Computed values

According to HSE06 hybrid DFT, Cl on As's site in zinc-blende GaAs [F-43m] (charge +1, spin 1/2, about C3v symmetry, nucleus: As with 4 Ga at 2.45 to 2.46 Å, 8.39 Å from the atom with the most spin, mean of 6 alike) (remark: this charge is never the stable one) has a C_Q(⁷⁵As) of 7.60 MHz, an EFG asymmetry parameter η of 0.38 and a Voronoi atomic spin population ρ of 0.001 electrons.
According to HSE06 hybrid DFT, the As-Ge pair (As_Si–Ge_Si) in α-quartz silica (charge 0, spin 1/2, about C1 symmetry, nucleus: As with 4 O at 1.73 to 1.86 Å, part of the defect and with the most spin) (remark: this charge is never the stable one) has a C_Q(⁷⁵As) of -98.0 MHz, an EFG asymmetry parameter η of 0.64, a Voronoi atomic spin population ρ of 0.362 electrons, a spin-up minus spin-down s occupation in the atom's PAW sphere of 0.157 electrons, an atomic p spin population ρ_p (PAW sphere) of 0.073 electrons and a d contribution to the site's PAW-sphere spin magnetisation of 0.017 electrons.
At the DD-PBE0 on HSE06 geometries level, the As-O pair (As_Si–O_C) in 4H-silicon carbide [P6₃mc] (4H polytype, charge +2, spin 1/2, on the hexagonal site of C and the quasi-cubic site of Si, about Cs symmetry, nucleus: As with 3 C at 1.90 Å, part of the defect and with the most spin) shows a C_Q(⁷⁵As) of 5.00 MHz and a Voronoi atomic spin population ρ of 0.443 electrons.
At the DD-PBE0 on HSE06 geometries level, As on Si's site next to interstitial N in diamond cubic Si [Fd-3m] (charge +1, spin 1/2, about C1 symmetry, nucleus: As with 4 Si at 2.40 to 2.42 Å, part of the defect, 4.57 Å from the atom with the most spin) (remark: this charge is never the stable one) shows a C_Q(⁷⁵As) of -16.8 MHz and a Voronoi atomic spin population ρ of 0.008 electrons.